Calculated properties

compound; system; method; remark; result
non-crystalline SiO2 with 4.1 surface OH groups per square nanometer; "reaction O-H* + GaMe3 → O-GaMe2* + CH4 (GaMe3 = trimethylgallium) at a full inhibitor layer of (dimethylamino)trimethylsilane (bound by SiMe3(NMe2) + H* → SiC3H9* + C2H7N; 2.8 per nm²), less one molecule per cell,, supercell area of 1.45 nm²"; r2SCAN+rVV10; "one patch of a glass that a learned potential made; the slab has a lower form"; "Bader charge of the reacting O atom at the transition state -1.49 e; Bader charge of the reacting H atom at the transition state 0.51 e; Bader charge of the reacting Ga atom at the transition state 1.44 e; Bader charge of the reacting C atom at the transition state -0.47 e"
Cu(111) (clean surface); "(2,4-dimethylpentadienyl)(ethylcyclopentadienyl)ruthenium adsorbed on a full inhibitor layer of acetylacetone (enol) (bound by Hacac → C5H7O2* + ½ H2; 2.7 per nm²), less one molecule per cell,, supercell area of 1.48 nm²"; optB88-vdW//r2SCAN+rVV10; not checked against measurements; E_ads of the molecule (negative = bound) -1.31 eV
clean TiN (100) facet; "MoO2Cl2 adsorbed on a full inhibitor layer of butanoic acid (bound by nPrCOOH → C4H7O2* + ½ H2; 5.6 per nm²), supercell area of 1.78 nm²"; r2SCAN+rVV10; the adsorbed precursor is ionized, so this holds only at about one per cell; "closest approach of the molecule's Mo to any inhibitor H atom 3.02 Å; precursor Mo height relative to the top of the undisturbed layer (highest heavy atom) 1.3 Å; adsorbate net charge from Bader analysis -0.48 e"
bare cubic TaN(100), distorted; "reaction Ru(dmbd)(CO)3 → C9H9O3Ru* + H* (by C-H scission, on the surface's metal atoms; Ru(dmbd)(CO)3 = tricarbonyl(2,3-dimethylbutadiene)ruthenium), 1.54 nm² cell"; rev-vdW-DF2//r2SCAN+rVV10; "not checked against measurements; a structure isn't fully relaxed; its electronic state is in doubt; other bonds change too; the ideal slab's distortion is peculiar to this cell"; ΔE_rxn (separated reactants → adsorbed products) -2.67 eV
non-crystalline HfO2 with 6.7 surface OH groups per square nanometer; "reaction O-H* + HfCp(OMe)3 → O-Hf(C5H5)(OMe)2* + MeOH (HfCp(OMe)3 = (cyclopentadienyl)trimethoxohafnium) at a full inhibitor layer of (dimethylamino)trimethylsilane (bound by SiMe3(NMe2) + H* → SiC3H9* + C2H7N; 2.5 per nm²), less one molecule per cell,, supercell area of 1.19 nm²"; HSE06-D3(BJ)//r2SCAN+rVV10; "not checked against measurements; one patch of a glass that a learned potential made"; "ΔE‡ relative to the separated reactants -0.84 eV; activation energy from the adsorbed state 0.84 eV; ΔETS, inhibited minus uninhibited surface, each at its best site 1.09 eV; reaction energy from the separated reactants to the separated products -0.44 eV"
W(110) (clean surface); "reaction [C3H5O]* + Hf(NMe2)4 → NMe2* + [C3H5O]Hf(NMe2)3 (Hf(NMe2)4 = tetrakis(dimethylamido)hafnium) at a full inhibitor layer of acetone (bound by acetone → C3H5O* + ½ H2; 4.7 per nm²), 1.48 nm² supercell, gas pressure 10 Pa"; transition-state theory on optB88-vdW//r2SCAN+rVV10; "not checked against measurements; with estimated vibrations"; "lg(r_net / s⁻¹) per site, competing pathways excluded, T = 150 °C -18.2; lg(r_net / s⁻¹) per site, competing pathways excluded, T = 250 °C -16.0; lg(r_net / s⁻¹) per site, competing pathways excluded, T = 350 °C -14.5"
bare Ru(0001); "reaction C3H8ClSi* + H2O → SiMe3Cl + OH* at a full inhibitor layer of chlorotrimethylsilane (bound by SiMe3Cl → SiC3H8Cl* + ½ H2; 2.5 per nm²), 1.57 nm² cell, gas at 10 Pa"; transition-state theory on rev-vdW-DF2//r2SCAN+rVV10; "r2SCAN+rVV10 missed its lab check on layers' densities and losses; other bonds change too; some of the layer's molecules broke further as it was packed"; "EA (Arrhenius) for volatile product desorption at 250 °C 0.58 eV; log10 of the desorption rate constant of the gaseous product in s⁻¹ at 250 °C 10.6"
amorphous Al2O3 with 7.2 OH per nm²; "reaction O-[C10H23Si]* + MoO2Cl2 → O-MoOCl2(O[C10H23Si])* at a full inhibitor layer of (dimethylamino)dimethyl(octyl)silane (bound by SiMe2(nOct)(NMe2) + H* → SiC10H23* + C2H7N; 2.7 per nm²), less one molecule per cell,, 1.11 nm² cell"; ωB97M-V//r2SCAN+rVV10; "not checked against measurements; one patch of a glass that a learned potential made; the slab has a lower form"; "ΔE‡ relative to the separated reactants 0.45 eV; activation energy from the adsorbed state 1.00 eV; ΔE_rxn (separated reactants → adsorbed products) -0.86 eV"
OH-terminated wz-CoO(0001), 5.7 bridge-bonded OH per nm², a model for cobalt's native oxide; "reaction [C4H9O3P]H* + MoCl5 → [C4H9O3P]MoCl4* + HCl at a full inhibitor layer of butylphosphonic acid (bound by BuPO3H2 → PC4H10O3* + H*; 2.8 per nm²), 1.40 nm² supercell, gas pressure 10 Pa"; transition-state theory on r2SCAN+rVV10; "not checked against measurements; a chelated product may be lower; an unconfirmed saddle; its electronic state is in doubt; the separated products may be too high; with estimated vibrations"; "lg(r_net / s⁻¹) per site, competing pathways excluded, T = 250 °C 3.9; lg(r_net / s⁻¹) per site, competing pathways excluded, T = 400 °C 4.1; lg(r_net / s⁻¹) per site, competing pathways excluded, T = 550 °C 4.0"
OH- and H-passivated Si(100)-(2×1) with one of each on every dimer and the OH groups lined up on a single side of the row; "reaction O-[C3H9Si]* + Hf(NMe2)4 → O-Hf(NMe2)3* + [C3H9Si]NMe2 (Hf(NMe2)4 = tetrakis(dimethylamido)hafnium) at a full inhibitor layer of (dimethylamino)trimethylsilane (bound by SiMe3(NMe2) + H* → SiC3H9* + C2H7N; 3.4 per nm²), 1.18 nm² supercell, gas pressure 10 Pa"; transition-state theory on rev-vdW-DF2//r2SCAN+rVV10; "not checked against measurements; from a constrained structure, not a true saddle; with estimated vibrations"; "Arrhenius parameter Ea for the rate constant from the adsorbed state at 250 °C 4.48 eV; log10[k(250 °C)/s⁻¹] for the adsorbed precursor state reacting -33.3; log10 of the probability of reaction per gas-surface collision at 250 °C -48.5"
bare Pt(111); "reaction C4H7O* → C3H7* + CO* at a full inhibitor layer of butanal (bound by butanal → C4H7O* + ½ H2; 5.4 per nm²), 1.67 nm² cell"; transition-state theory on r2SCAN+rVV10; "this method missed its lab check on layers' densities and losses; the reference surface relaxed to a lower form; with estimated vibrations"; "logarithmic forward prefactor log10(νf/s⁻¹) at 250 °C 13.4; log10 of the forward rate constant in s⁻¹ at 250 °C -2.1"
W native oxide, modeled as a-WO3 with 4.1 OH/nm²; "reaction O-[C6H11]* + MoCl5 → O-MoCl4* + [C6H11]Cl at a full inhibitor layer of 3-hexyne (bound by hexyne + H* → C6H11*; 2.7 per nm²), less one molecule per cell,, 1.46 nm² supercell, gas pressure 10 Pa"; transition-state theory on rev-vdW-DF2//r2SCAN+rVV10; "not checked against measurements; a higher saddle may lie on the way; from a constrained structure, not a true saddle; may be too low, as electrons probably enter the slab's coarsely sampled conduction band; one patch of a glass that a learned potential made; other bonds change too; with estimated vibrations"; "lg(r_net / s⁻¹) per site, competing pathways excluded, T = 250 °C -24.8; lg(r_net / s⁻¹) per site, competing pathways excluded, T = 400 °C -19.5; lg(r_net / s⁻¹) per site, competing pathways excluded, T = 550 °C -16.2"
OH-terminated wurtzite ZnO(0001) with a bridging hydroxyl density of 5.6 nm⁻²; "HfCl4 adsorbed on a full inhibitor layer of butanethiol (bound by BuSH + OH* → C4H9S* + H2O; 5.5 per nm²), 1.44 nm² supercell, gas pressure 10 Pa"; transition-state theory on HSE06-D3(BJ)//r2SCAN+rVV10; "not checked against measurements; the polar slab has an unscreened field; with estimated vibrations"; log10 of the equilibrium site occupancy (fraction of sites) by the intact molecule at 250 °C, neglecting reactions -9.6
Mo(110) (clean surface); "reaction C11H19O2* + H2 → Hthd + H* at a full inhibitor layer of 2,2,6,6-tetramethyl-3,5-heptanedione (enol) (bound by Hthd → C11H19O2* + ½ H2; 1.3 per nm²), 1.54 nm² supercell, gas pressure 10 Pa"; transition-state theory on rev-vdW-DF2//r2SCAN+rVV10; "r2SCAN+rVV10 missed its lab check on layers' densities and losses; a higher saddle may lie on the way"; "log10 of the rate constant of the reverse reaction in s⁻¹ at 250 °C 9.9; log10 of the probability of reaction per gas-surface collision at 250 °C -23.2"
amorphous MoO3 with 4.1 OH per nm² (a model of molybdenum's native oxide); "reaction [C4H9S]* + Ru(tmm)(CO)3 → [C4H9S]Ru(tmm)(CO)2* + CO (Ru(tmm)(CO)3 = tricarbonyl(trimethylenemethane)ruthenium) at a full inhibitor layer of butanethiol (bound by BuSH + OH* → C4H9S* + H2O; 4.1 per nm²), 1.46 nm² cell"; HSE06-D3(BJ)//r2SCAN+rVV10; "not checked against measurements; its electronic state is in doubt; one patch of a glass that a learned potential made"; "ΔE_rxn (separated reactants → adsorbed products) 1.13 eV; reaction energy from the separated reactants to the separated products 1.29 eV"